| compound | space group | system | theory | remark | result |
|---|---|---|---|---|---|
| Sc7B8O3 | R-3m | (0001) surface plane | r2SCAN | - | work function φ 4.28 eV |
| Sc3GeS2 | Immm | - | r2SCAN | - | volumetric mass density 3.99 g/cm³; energy relative to competing phases -11 meV/atom; E_coh 5.41 eV/atom; DOS at EF 0.29 per eV per atom |
| GaCuSi2As4 | I-42m | (110) surface plane | r2SCAN | may be polar | surface formation energy 0.75 J/m2 |
| BeNiMg2Ge2 | P-4m2 | (111) surface plane, treated as non-magnetic | r2SCAN | - | surface formation energy 1.00 J/m2 |
| InSi8P | R3m | (11-20) surface plane | r2SCAN | - | IP 5.19 eV |
| NaBi3S5 | P-1 | - | r2SCAN+rVV10 | - | frequency of the lowest-lying optical mode 39 cm⁻¹; highest Γ-point phonon frequency including LO–TO splitting 274 cm⁻¹ |
| Cr4CoZnO8 | F-43m | temperature: 300 | r2SCAN+U | - | relative weight of four-phonon processes in the scattering of heat-conducting phonons at 300 K (r2SCAN+U Boltzmann transport) 4.0 %; r2SCAN+U BTE phonon MFP at 50% thermal conductivity accumulation at 300 K 236.9 nm |
| BiMgSb2 | R-3m | - | r2SCAN+rVV10 | - | volumetric mass density 6.94 g/cm³; energy relative to competing phases 140 meV/atom; E_coh 2.56 eV/atom; DOS at EF 0.58 per eV per atom |